| formula | space group | system | functional | remark | formation energy [eV] |
|---|---|---|---|---|---|
| Ga$_3$Ag$_4$MgSr$_2$ | P$\bar{4}$m2, #115 | neutral gallium vacancy (4-fold site), 30-atom supercell, elemental reference states | r2SCAN+D3(BJ)-ATM | - | 1.47 |
| Co$_8$WNbTa$_2$ | P3m1, #156 | neutral cobalt vacancy (site 4 of 4), 36-atom supercell, elemental reference states | PBEsol | - | 2.15 |
| Ag$_6$Pt$_5$ | Cm, #8 | neutral silver vacancy (site 6 of 6), Ag-rich environment, 33 atoms per supercell | PET-OMat-S (machine-learned potential) | - | 0.82 |
| Ga$_4$In$_3$AsSb$_6$ | P1, #1 | neutral arsenic antisite on the gallium site (site 1 of 4), 28-atom supercell, elemental reference states | PBEsol | - | 1.31 |
| Ca$_2$GeP$_2$ | Cmc2$_1$, #36 | neutral calcium antisite on the germanium site, 30-atom supercell, elemental reference states | PBEsol | - | -0.58 |
| In3Ga3PAs5 | Pm | neutral As vacancy (site 2 of 5), 24-atom cell, from the pure elements | HSE06 | doubtful: it includes the strain energy of another functional's geometry | 3.48 |
| RhYBC | P4/nmm, #129 | neutral carbon antisite on the boron site, 32-atom supercell, elemental reference states | rMS-RPBEl | doubtful: it includes the strain energy of another functional's geometry | 0.84 |
| Al$_3$Ga$_5$N$_4$P$_4$ | Pm, #6 | neutral phosphorus vacancy (site 4 of 4), 32-atom supercell, elemental reference states | r2SCAN | - | 1.96 |
| NbTiHf$_3$N$_5$ | R3m, #160 | neutral hafnium antisite on the niobium site, 40-atom supercell, elemental reference states | r2SCAN+D3(BJ) | doubtful | -1.75 |
| Ga$_2$TeS | - | neutral sulfur vacancy in a sheet, 48-atom supercell, elemental reference states | HSE06 | doubtful: it includes the strain energy of another functional's geometry | 3.63 |
| PdPt$_3$Sr$_2$Si$_4$ | P$\bar{4}$m2, #115 | neutral strontium antisite on the platinum site (4-fold site), 30-atom supercell, elemental reference states | PET-OMat-S (machine-learned potential) | - | 3.13 |
| Zn$_5$Hg$_2$S$_6$Te | R3m, #160 | neutral mercury vacancy (site 1 of 2), 42-atom supercell, elemental reference states | LDA | doubtful: it includes the strain energy of another functional's geometry | 2.09 |
| SnZnO$_3$ | R32, #155 | neutral interstitial zinc, 40-atom supercell, elemental reference states | LDA | doubtful: it includes the strain energy of another functional's geometry | 2.29 |
| Si$_4$C$_3$Ge | Pmc2$_1$, #26 | neutral germanium antisite on the silicon site (next to 2 C), 32-atom supercell, elemental reference states | BEEF-vdW | - | 0.65 |
| SnGe6STe6 | Cm | neutral O interstitial, 42-atom cell, from the pure elements | MACE-MPA-0 (machine-learned potential) | - | -1.63 |
| V4Mo3Fe | P4/mmm | neutral V vacancy (8-fold site), 32-atom cell, from the pure elements | SevenNet-0 (machine-learned potential) | - | 2.45 |
| Cu$_2$ScO$_4$ | I4$_1$/a, #88 | neutral scandium vacancy, 28-atom supercell, elemental reference states | r2SCAN | - | 11.14 |
| K2Cd3SnP4 | P1 | neutral Cd-on-K antisite (6-fold site), 30-atom cell, from the pure elements | HSE06 | doubtful: it includes the strain energy of another functional's geometry | 2.03 |
| ZnCd$_5$SeTe$_5$ | Cm, #8 | neutral interstitial selenium, 36-atom supercell, elemental reference states | PBEsol | - | 0.48 |
| AlIn$_7$P$_6$As$_2$ | R3m, #160 | neutral indium vacancy (site 6 of 7), 48-atom supercell, elemental reference states | PET-OMat-S (machine-learned potential) | - | 2.61 |
| Hg$_2$CdSeTe$_2$ | Imm2, #44 | neutral tellurium vacancy (next to 2 Cd and 2 Hg), 30-atom supercell, elemental reference states | PBEsol | - | 1.75 |
| Cd$_8$SeTe$_7$ | R3m, #160 | neutral tellurium vacancy (site 7 of 7), 48-atom supercell, elemental reference states | PBEsol | - | 2.47 |
| ZrSnGe$_2$O$_7$ | C2, #5 | neutral oxygen vacancy (site 3 of 4), 33-atom supercell, elemental reference states | SevenNet-0 (machine-learned potential) | - | 3.43 |
| Fe3Ge | Pm-3n | neutral Fe-on-Ge antisite, 32-atom cell, Ge-rich | r2SCAN | - | 0.92 |